When F replacing O neighboring interstitial F in baddeleyite-type hafnia (charge +1, spin 1/2, on the O site with 3 Hf at a mean 2.08 Å, about C1 symmetry, nucleus: O with 1 F at 2.13 Å, 3 Hf at 2.16 to 2.22 Å and 1 O at 2.22 Å, with the most spin) is calculated with HSE06 (remark: a lower, rearranged state exists), the ¹⁷O A_iso is -66.5 MHz, the b(¹⁷O) in A∥ = a + 2b is -114 MHz, the nuclear quadrupole coupling constant of ¹⁷O is -11.3 MHz, the asymmetry parameter of the electric-field-gradient (EFG) tensor is 0.20, the ∫(ρ↑ − ρ↓) dV over the atom's Voronoi cell is 0.707 electrons and the PAW-sphere s spin population of the atom is 0.013 electrons.
We ran optB88-vdW//rev-vdW-DF2 on dissociation of adsorbed cyclo[CH₂CH₂CH₂CHCH] into cyclo[CH₂CH₂CHCHCH]* and H* on Ru(10-15) (remark: not checked against measurements) and found that its reaction energy with each species adsorbed separately is -0.47 eV.
When a free-standing (001) film of 2 cation layers cut from brookite (Pbca) TiO2 (indexed on a 9.2 × 5.4 × 5.1 Å cell, bare) is calculated with one-shot HSE06 on r2SCAN+rVV10 orbitals and geometries (remark: not checked against measurements; the film left that phase as it relaxed, and what it became depends on the search; the k-mesh can miss a band edge), the ionisation energy (mean of both faces) is 9.42 eV.
We ran HSE06+D3(BJ)//r2SCAN+rVV10 on a 4-atom Cu cluster on Si(111), with one H on each top Si atom (unreacted with the surface) (remark: the same calculation in r2SCAN+rVV10 missed its lab check; rests on an intact structure that is metastable against reacting with the surface) and found that its energy of the heaped or upright form less the flat-lying form is 0.24 eV.
When an adlayer of RuCp on Ru/Si-terminated CsCl-type RuSi(110) (1.7 nm² cell) is calculated with rev-vdW-DF2, the work function at a coverage of 4.1 per nm² is 3.63 eV and the mean net charge per adsorbate from Bader analysis, coverage 4.1 per nm² is -0.19 e.
When yttrium-doped tetragonal ZrO₂ (space group P42/nmc) with Y on 18.8% of its cation sites and compensating vacancies on 4.69% of its O sites (stress-free, one quasi-random Zr26Y6O61 cell) is calculated with r2SCAN+rVV10 (remark: nearer to cubic than to tetragonal), the average dynamical charge of Y, Born (transverse) is 3.96 e, the average dynamical charge of Zr, Born (transverse) is 5.35 e and the average dynamical charge of O, Born (transverse) is -2.67 e.
When Ru replacing Co in B20 cobalt monosilicide (space group P2₁3, cubic) is calculated with r²SCAN (remark: not checked against measurements), the V_rel is 6.8 Å^3, the local magnetic moment on the solute atom is 0.2 μ_B, the change in total magnetic moment due to the defect is 2.1 μ_B, the formation energy sensitivity to equibiaxial tensile strain in the (001) plane, ∂E_form/∂ε is -129 meV/% and the ∂E_form/∂ε for [100] uniaxial loading with free lateral relaxation, tensile strain positive is -47 meV/%.
We ran B3LYP-D4/C-PCM with no outer waters on [TiOF(H₂O)₄]⁺ in aqueous solution (distorted octahedral, singlet) and found that its Ti–F bond distance is 1.840 angstrom, its Ti–O_oxo distance is 1.632 angstrom, its shortest Ti–OH2 bond length is 2.104 angstrom and its Ti–H2O bond length (max) is 2.387 angstrom.
When the aqueous conversion of [In(C6H5O)(H2O)5]²⁺ (octahedral, singlet, ligand bound by 1 phenolic O) to [In(C6H5O)(H2O)6]²⁺ (pentagonal bipyramidal, singlet, ligand bound by 1 phenolic O) (balanced by liquid water; ligand, in any protonation state: phenolate) is calculated with r2SCAN-D4/SMD//B3LYP-D4 with no outer waters (remark: not checked against measurements), the standard ΔG at 25 °C is 15.8 kJ/mol.
When a vacancy of Ge next to a vacancy of Si in zinc-blende SiGe (space group F-43m) (an ordered alloy, charge -2, spin 1, about Cs symmetry, nucleus: Si with 4 Ge at 2.40 to 2.44 Å, 4.33 Å from the atom with the most spin, mean of 4 alike) is calculated with r2SCAN on HSE06 geometries (remark: the isotropic part lacks core polarization), the isotropic part of the ²⁹Si hyperfine tensor is -17.8 MHz and the ²⁹Si anisotropic hyperfine parameter b (with A∥ = a + 2b) is -3.06 MHz.
We ran HSE06 on antisite N on the Al sublattice in wurtzite aluminum nitride (charge +3, spin 1/2, about Cs symmetry, nucleus: N with 3 N at 1.31 to 1.38 Å, part of the defect, 2.82 Å from the atom with the most spin) and found that its isotropic hyperfine parameter A_iso of ¹⁴N is 1.73 MHz, its axial part b of the ¹⁴N hyperfine interaction (A∥ = a_iso + 2b) is 0.51 MHz, its quadrupolar coupling constant CQ for nitrogen-14 is -0.47 MHz, its asymmetry parameter of the electric-field-gradient (EFG) tensor is 0.31, its ∫(ρ↑ − ρ↓) dV over the atom's Voronoi cell is 0.012 electrons and its PAW-sphere s spin population of the atom is 0.001 electrons.
We ran r²SCAN on Ti on Al's site in CuAl2 (space group I4/mcm) (θ phase structure, 96-site supercell) and found that its Bader charge on Ti is 1.12 e, its minimum Ti-Cu distance is 2.67 angstrom, its off-center displacement of Ti is 0.18 angstrom, its number of nearest neighbors of the Ti atom is 11, its V_rel is 0.8 Å^3 and its algebraically smallest principal value of the double-force tensor is -2.2 eV.